| Crystal | Symmetry | Case | Theory | Remark | Result |
|---|---|---|---|---|---|
| Mo(110) surface with a 1/2 ML (2×1) oxygen overlayer in threefold sites | - | C atom (in CH3S; bonded to 3 H and S) of reacted MeSH (split into CH3S (on Mo) and H (on Mo)), coverage 0.89 per nm² | r2SCAN ΔSCF on r2SCAN+rVV10 geometries | not checked against measurements; other products may be lower | core-level C 1s binding-energy shift (relative to C bonded to 3 H and S in gaseous MeSH, after adding the adsorbate-free surface's work function) -1.96 eV; initial-state part of the C 1s shift (relative to C bonded to 3 H and S in gaseous MeSH, after adding the adsorbate-free surface's work function) 1.06 eV; final-state (screening) part of the C 1s shift (relative to C bonded to 3 H and S in gaseous MeSH, after adding the adsorbate-free surface's work function) -3.02 eV |
| clean GaN(10-10) surface | - | C atom (in C2H3O2; bonded to 3 H and C) of reacted acetic acid (split into C2H3O2 (on Ga) and H (on N)), coverage 1.01 per nm² | HSE06 ΔSCF on r2SCAN+rVV10 geometries | not checked against measurements; other products may be lower | core-level C 1s binding-energy shift (relative to C bonded to 3 H and C in gaseous AcOH) -0.92 eV |
| bare GaAs(110) | - | C atom (bonded to 2 H, C and S) of intact adsorbed EtSH, coverage 0.74 per nm² | PBEsol ΔSCF on r2SCAN+rVV10 geometries | not checked against measurements; less sure, as electrons probably drifted into a level that the hole pulls down | core-level C 1s binding-energy shift (relative to C bonded to 2 H, C and S in gaseous EtSH) -0.88 eV |
| alpha-quartz SiO2 | P3221 | C on Si's site next to interstitial Li, charge -1, atom: C with 2 O at 1.33 to 1.36 Å, part of the defect | HSE06 ΔSCF on r2SCAN geometries | such values missed their lab check | core-level C 1s binding-energy shift (relative to C on Si's site at charge 0) -5.43 eV |
| clean C54 TiSi2(001) surface | - | C atom (bonded to 3 H and C; one of 2 alike) of intact adsorbed ZnEt2, coverage 0.64 per nm² | RPBE ΔSCF on r2SCAN+rVV10 geometries | not checked against measurements; the thin slab distorts; the surface is metastable, as it has a lower form | core-level C 1s binding-energy shift (relative to C bonded to 3 H and C in gaseous ZnEt2, after adding the adsorbate-free surface's work function) -1.69 eV |
| Ru(0001), with a full layer of H in fcc hollows | - | C atom (in C6H19N2Si, which has no bond to the surface; bonded to 3 H and Si; C-Si 1.87 Å) of reacted SiMe2(NMe2)2 (turned into C6H19N2Si (with H from the slab, with no bond to the surface)), coverage 0.99 per nm² | r2SCAN ΔSCF on r2SCAN+rVV10 geometries | not checked against measurements; other products may be lower; a charge-transfer final state, so the main line may lie higher | core-level C 1s binding-energy shift (relative to C bonded to 3 H and Si in gaseous SiMe2(NMe2)2, after adding the adsorbate-free surface's work function) 1.75 eV; final-state (screening) part of the C 1s shift (relative to C bonded to 3 H and Si in gaseous SiMe2(NMe2)2, after adding the adsorbate-free surface's work function) -1.28 eV |
| a-Si3N4 surface at coverages of 4.3 nm⁻² for NH2 and 4.3 nm⁻² for NH | - | C atom (bonded to 3 H and C) of intact adsorbed BuNH2, coverage 0.86 per nm² | PBEsol ΔSCF on r2SCAN+rVV10 geometries | not checked against measurements; one small patch, and a learned potential made the glass; the surface is metastable, as it has a lower form; a bond of the surface opens | core-level C 1s binding-energy shift (relative to C bonded to 3 H and C in gaseous BuNH2) -0.53 eV |
| bare monoclinic ZrO2(-111) | - | C atom (bonded to 3 H and N; one of 2 alike) of intact adsorbed SiMe3(NMe2), coverage 0.75 per nm² | PBEsol ΔSCF on r2SCAN+rVV10 geometries | not checked against measurements | core-level C 1s binding-energy shift (relative to C bonded to 3 H and N in gaseous SiMe3(NMe2)) -0.51 eV |
| nitrided SiO2 on the (0001) and (000-1) faces of 4H-SiC | - | C atom (bonded to 3 Si at 1.98 to 2.00 Å; 0.0 Å from the defect's centre; 0.4 Å into the amorphous SiO2 from the interface at the Si face (0001) of 4H-SiC) at a C dangling bond (backed by three Si, a C adatom over a second-layer C) (charge 0; spin moment 1 μB; 0.4 Å into the amorphous SiO2 from the interface at the Si face (0001) of 4H-SiC) in a stack | r2SCAN ΔSCF on HSE06 geometries | atoms' shifts narrowly missed their lab check; one small model of the interface; the mean of any spin-split line | core-level C 1s binding-energy shift (relative to the same atom without the defect) -0.05 eV |
| bare α-Al2O3(0001) | - | C atom (in C5HF6O2; bonded to 3 F and C; one of 2 alike) of reacted hexafluoroacetylacetone (enol) (split into C5HF6O2 (on Al) and H (on O)), coverage 0.73 per nm² | r2SCAN ΔSCF on r2SCAN+rVV10 geometries | not checked against measurements; other products may be lower; less sure, as electrons probably drifted into a level that the hole pulls down | core-level C 1s binding-energy shift (relative to C bonded to 3 F and C in gaseous Hhfac, 1.32, 1.34, 1.35 and 1.54 Å from its heavy neighbours) -0.71 eV; final-state (screening) part of the C 1s shift (relative to C bonded to 3 F and C in gaseous Hhfac, 1.32, 1.34, 1.35 and 1.54 Å from its heavy neighbours) -0.89 eV |
| hydroxylated monoclinic HfO2(001), with 7.6 bridging OH per nm² | - | C atom (in C8H25HfN4; bonded to 3 H and N; C-N 1.45 Å; one of 6 alike) of reacted Hf(NMe2)4 (turned into C8H25HfN4 (with H from the slab, on Hf and O)), coverage 0.95 per nm² | r2SCAN ΔSCF on r2SCAN+rVV10 geometries | not checked against measurements; other products may be lower | core-level C 1s binding-energy shift (relative to C bonded to 3 H and N in gaseous Hf(NMe2)4) 0.05 eV; initial-state part of the C 1s shift (relative to C bonded to 3 H and N in gaseous Hf(NMe2)4) 0.96 eV; final-state (screening) part of the C 1s shift (relative to C bonded to 3 H and N in gaseous Hf(NMe2)4) -0.91 eV |
| clean TiN(100) surface | - | C atom (bonded to 3 H and N; one of 2 alike) of intact adsorbed 1,3-dimethylimidazol-2-ylidene, coverage 0.86 per nm² | RPBE ΔSCF on r2SCAN+rVV10 geometries | not checked against measurements; the hole is probably overscreened in this small cell | core-level C 1s binding-energy shift (relative to C bonded to 3 H and N in gaseous IMe, after adding the adsorbate-free surface's work function) -1.55 eV |